First-principles data

Compound & Case & Functional & Shortest F-Ir bond length between adsorbate and surface [Å] & Largest change in carbon-fluorine bond length on adsorption [Å] & Largest change in carbon-hydrogen bond length on adsorption [Å] \\
\hline
CH₃F on an otherwise clean Ir(111) surface & undissociated, 0.98 molecules/nm² & r2SCAN+rVV10 & 2.58 & 0.021 & -0.002 \\